Computed values

| Compound | System | Functional | CBM depth below vacuum [eV] |
|---|---|---|---|
| Tl2O | 2D sheet, bilayer, 0° twist, Tl atop O | HSE06@PBE | 4.00 |
| Bi2Se3 | sheet, two layers, turned 180°, Se over Bi | PBE+D3(BJ) | 5.04 |